crystal, space group, system, theory, remark, result
Mo6SnSe8, R-3, -, LDA, -, DOS within ~0.4 eV of EF 0.462 states/eV per atom
NiAl4, I4/mmm, -, LDA, doubtful, DOS within ~0.4 eV of EF 0.384 states/eV per atom
B20 PtAl, P2_13, "Si incorporated on the Pt sublattice (SiPt), with 12.5% silicon", HSE03, -, DOS within ~0.4 eV of EF 0.224 states/eV per atom
LaRu2Sb2, Cmme, -, HISS, -, DOS within ~0.4 eV of EF 0.421 states/eV per atom
Ga4Al4AsPSb6, Cm, -, PBEsol, -, DOS within ~0.4 eV of EF 0.062 states/eV per atom; ΔH_mix relative to Ga2Al2AsSb3 (P3m1) and Ga2Al2PSb3 (P3m1) -0.393 meV per atom
Sr7Pd2Ag2, Imm2, "neutral Ag vacancy (8-fold site), 33-atom cell", r²SCAN, -, DOS within ~0.4 eV of EF 0.599 states/eV per atom
Mg6VCrO8, P4/mmm, "neutral Mg vacancy (site 1 of 3), 32-atom cell", r²SCAN+rVV10, -, DOS within ~0.4 eV of EF 0.144 states/eV per atom; degree of spin polarisation around EF -45.14 %; total magnetization of the cell 1.011 Bohr magnetons; max. atomic spin moment ms 2.814 Bohr magnetons
C11b MoGe2, -, "Y incorporated on the Mo sublattice (YMo), 1 of 9 replaced", PBEsol, -, DOS within ~0.4 eV of EF 0.308 states/eV per atom
ScNi4Ga, F-43m, "Mn substituting for Ni, 1 in 16", OFR2, -, DOS within ~0.4 eV of EF 0.743 states/eV per atom; degree of spin polarisation around EF -0.59 %; total magnetization of the cell 3.596 Bohr magnetons; max. atomic spin moment ms 2.984 Bohr magnetons
Sr2AuGe3, Fmmm, "Cd substituting for Au, 1 in 4", HISS, -, DOS within ~0.4 eV of EF 0.189 states/eV per atom
PdNb2Te6, C2/m, -, r²SCAN+rVV10, -, DOS within ~0.4 eV of EF 0.312 states/eV per atom
MgPt5P, P4/mmm, "Sb substituting for P, 1 in 4", HSE06, -, DOS within ~0.4 eV of EF 0.315 states/eV per atom
Ba4BiSe2, I4_1/amd, "P incorporated on the Se sublattice (PSe), 1 of 8 replaced", HSE06, -, DOS within ~0.4 eV of EF 0.534 states/eV per atom
Cs3Bi2, C2/c, -, r²SCAN, -, DOS within ~0.4 eV of EF 0.902 states/eV per atom
SrCoGe2, R-3m, -, PBEsol, -, DOS within ~0.4 eV of EF 0.725 states/eV per atom; degree of spin polarisation around EF -10.85 %; max. atomic spin moment ms 0.354 Bohr magnetons
Nb2RhAl3, P6_3/mmc, "neutral Rh vacancy (VRh), 36-atom host supercell", HSE06, -, DOS within ~0.4 eV of EF 0.479 states/eV per atom
TiAu2Al, Fm-3m, "Ag incorporated on the Au sublattice (AgAu), 1 of 16 replaced", HSE06, -, DOS within ~0.4 eV of EF 0.347 states/eV per atom
NiAs-type TiSe, -, "Sn incorporated on the Ti sublattice (SnTi), 1 of 18 replaced", HSE06, -, DOS within ~0.4 eV of EF 0.454 states/eV per atom
CrPt6Sb, P4/mmm, -, MS-PBEl, -, DOS within ~0.4 eV of EF 0.853 states/eV per atom; degree of spin polarisation around EF 44.40 %; max. atomic spin moment ms 3.242 Bohr magnetons
Ti2Pd5, P-1, "neutral Pd vacancy (next to 8 Pd and 4 Ti), 28-atom cell", r²SCAN+D3(BJ), -, DOS within ~0.4 eV of EF 0.689 states/eV per atom
Sr2CuFeO3S, P4/nmm, "Y incorporated on the Sr sublattice (YSr) (9-fold site), with 25% yttrium", TM, -, DOS within ~0.4 eV of EF 0.261 states/eV per atom; degree of spin polarisation around EF -67.71 %; total magnetization of the cell 7.848 Bohr magnetons; max. atomic spin moment ms 3.378 Bohr magnetons
CrNi3, P6_3/mmc, "neutral Ni vacancy (VNi), 24-atom host supercell", vdW-DF-cx, -, DOS within ~0.4 eV of EF 1.319 states/eV per atom; degree of spin polarisation around EF 0.14 %; total magnetization of the cell 0.117 Bohr magnetons; max. atomic spin moment ms 2.217 Bohr magnetons
ScHfPd6, P4/mmm, "Au substituting for Pd (next to 4 Hf and 8 Pd), 1 in 24", optB86b-vdW, "doubtful: the average over energy may be far from the value at the Fermi level itself, and can even change the other way", DOS within ~0.4 eV of EF 0.226 states/eV per atom
Ca3Au2Zn2Sb4, P-3m1, "Lu incorporated on the Ca sublattice (LuCa) (12-fold site), 1 of 9 replaced", r²SCAN+SOC, -, DOS within ~0.4 eV of EF 0.259 states/eV per atom